Simulation summary

- Al4NiGdGe2 (R-3m): MACE-MPA-0 (machine-learned potential) (remark: without LO-TO splitting) highest phonon wavenumber at q = 0 (without LO–TO splitting) 296 cm^-1
- Pd12MnHf3 (P4/mmm): HSE06 calculated band gap 0.00 eV
- AlFe (Pm-3m), (111) biaxial strain, ε = +0.8%: PBEsol+DMFT max. long-lived d moment (PM state) 0.600 μ_B, maximum equal-time d-shell moment 1.737 μ_B, quasiparticle mass enhancement factor m*/mb 1.741
- Li2Ba2SbBi (P-6m2), applied [0001]–[11-20] shear of +4.5%: TASK calculated band gap 1.66 eV
- Ti3Si2GeN8 (Cm), under an applied pressure of 10 GPa: SCAN+rVV10 CBM effective mass 0.93 mₑ
- ZrPbAl2O6 (R3), R3 ordering, 50% unlike pairs: SevenNet-l3i5 (machine-learned potential) energy relative to the R3 ordering with 100% unlike pairs 45.68 meV per atom
- CaSbAsO6 (P312): HSE12 calculated minimum vertical band gap 5.873 eV
- Al8PAs5Sb2 (R3m), (11-20) biaxial strain, ε = -0.5%: r²SCAN calculated band gap 0.67 eV
- TiNiSi2 (Pmmm), on the lattice of TiPtSi2: AM05 average DOS within approximately ±0.2 eV of the Fermi level 0.539 states/eV per atom, average Fermi velocity 4.009 10⁵ m/s, largest atomic spin magnetic moment 0.000 μ_B
- Cu3Au-type SnPt3: MVS calculated band gap 0.00 eV
- Au2Cu3 (I4/mmm): PET-MAD-S 1.6 (machine-learned potential) second-order elastic constant C11 128.9 GPa, second-order elastic constant C12 141.9 GPa, second-order elastic constant C13 133.0 GPa, second-order elastic constant C33 179.5 GPa, second-order elastic constant C44 70.22 GPa
- VHf2S2Se4 (Cm), (001) biaxial strain, ε = -1%: rev-vdW-DF2 magnetic moment 0.13 μB/atom
- BiO2 (C2/c), +1.5% biaxial strain in the (100) plane: HLE16 calculated minimum vertical band gap 1.134 eV; vs measured: unstrained BiO2 (monoclinic, C2/c): optical gap = 2.0 eV (powder, UV-Vis diffuse reflectance)
- Cd3HgTe4 (Pmm2): r²SCAN ΔHf -0.47 eV/atom
- Mn3Pt7 (C2/m), spins alternating (010) planes: PBEsol average DOS within approximately ±0.4 eV of the Fermi level 0.806 states/eV per atom, largest atomic spin magnetic moment 3.645 μ_B, total energy relative to the ferromagnetically initialized calculation -95.60 meV per Mn atom
- La3GdO (P4/mmm): PBEsol bulk modulus K 55 GPa
- Ni6CoMn (Pmm2), ε_[001] = +1.5%, uniaxial: SevenNet-l3i5 (machine-learned potential) energy relative to the unstrained structure 1.751 meV per atom, stress along the uniaxial loading direction (positive for tension) 3.398 GPa
- Al3Ga4P3Sb4 (R3m), (0001) biaxial strain, ε = +1.6%: SevenNet-0 (machine-learned potential) energy relative to the unstrained structure 3.352 meV per atom, ⟨σ∥⟩ (tension positive) 1.287 GPa
- AgCrF5 (Immm), spins alternating (001) planes: PBEsol magnetic moment 0.00 μB/atom
- Cs2H2SSe (P-1), under an applied pressure of 1.5 GPa: MGGAC calculated minimum vertical band gap 3.818 eV
- Ge3Sn8C (P3m1), +3% biaxial strain in the (0001) plane: rMS-RPBEl average DOS within approximately ±0.4 eV of the Fermi level 0.175 states/eV per atom
- Mn4CaBaAs4 (Pm), (001) biaxial strain, ε = -1%: HSE06 calculated band gap 0.00 eV
- NiRu2Mo (P4/mmm), ε_[100] = +0.8%, uniaxial: AM05 atomic volume 13.0 Å3/atom
- WMoSi4C6 (P3m1): SevenNet-0 (machine-learned potential) ΔHf 0.00 eV/atom